Computed values

When Cu2Sb (P4/nmm) is measured, a = 3.97, c = 6.07 Å (γ (C38)).
Q: What does DFT-PBEsol give for Cu2Sb (P4/nmm)?
A: The lattice parameter along the a axis is 3.9593 Å and the c lattice constant is 6.0397 Å.

Q: What does DFT (r2SCAN) give for polar o-ZrO2 co-doped on the cation sublattice with Y (6.25%) and Nb (6.25%) (zero pressure, one Zr28Y2Nb2O64 SQS) (remark: not checked against measurements)?
A: The unit-cell edge length a is 5.293 Å, the unit-cell dimension along the b axis is 5.080 Å and the c-axis lattice constant is 5.106 Å.

Task: estimate the DFT (r2SCAN) result for YPd2O4 (I4_1/a).
Answer: lattice parameter along the a axis 5.746 Å and c lattice constant 10.004 Å

Task: estimate the DFT (r2SCAN) result for polar orthorhombic (Pca21) Hf0.5Zr0.5O2 ((011) film at +1% biaxial strain, one quasi-random Hf16Zr16O64 cell) (remark: not checked against measurements).
Answer: unit-cell edge length a 5.319 Å, unit-cell dimension along the b axis 5.053 Å and c-axis lattice constant 5.087 Å